Calculations on tetragonal Yb$_7$Pb$_3$O$_2$ (#139) with r²SCAN yield a maximum atomic magnetic moment μ$_{max}$ of 0.21 μ_B, a μ$_{0M}$ of 0.06 T, a magnitude of the spin polarization at the Fermi level of 91 % and an E(lowest non-FM order) − E(FM) of 0.0 meV per magnetic atom.
With PBEsol+DMFT at 600 K, we obtain for LiCoBO3 (P-1) (double counting: following, kelvin: 600) a spectral weight on magnetic ions normalised to the total at the poorer edge of the DMFT energy gap, assigned 0 if there is no gap or a broad band sets it of 88 % and a mean long-time local moment on cobalt in dynamical mean-field theory of 2.9 μ_B.